Calculations on the reaction Hf(NEtMe)4 → C12H31HfN4* + H* (by C-H scission; Hf(NEtMe)4 = tetrakis(ethylmethylamido)hafnium) on W-terminated WC(0001), bare (cell footprint 0.88 nm²) with r2SCAN+rVV10 (remark: crowded by its periodic images) yield a qB(reacting W, TS) from Bader charge analysis of 0.96 e, a qB(reacting C, TS) from Bader charge analysis of -0.24 e and a qB(reacting H, TS) from Bader charge analysis of -0.16 e.

With r2SCAN+rVV10, we obtain for the reaction Ru(EtCp)2 → C14H17Ru* + H* (by C-H scission, on the surface's metal atoms; Ru(EtCp)2 = bis(ethylcyclopentadienyl)ruthenium) at a full inhibitor layer of (dimethylamino)trimethylsilane (bound by SiMe3(NMe2) → SiC3H9* + C2H6N*; 1.2 per nm²) on W(110) surface covered by half a monolayer of oxygen on triply coordinated sites in a (2×1) pattern (cell footprint 1.70 nm²) a qB(reacting W, TS) from Bader charge analysis of 0.68 e, a qB(reacting C, TS) from Bader charge analysis of -0.36 e and a qB(reacting H, TS) from Bader charge analysis of -0.08 e.

With r2SCAN+rVV10, we obtain for the reaction C6H11O* + H2O → C6H12O + OH* at a full inhibitor layer of 3-hexyne (bound by hexyne + H* → C6H11*; 2.7 per nm²) on OH-terminated a-WO3 (4.1 OH/nm²) as a model for tungsten native oxide (cell footprint 1.46 nm²) (remark: one patch of a glass that a learned potential made) a qB(reacting W, TS) from Bader charge analysis of 3.14 e and a qB(reacting H, TS) from Bader charge analysis of 0.65 e.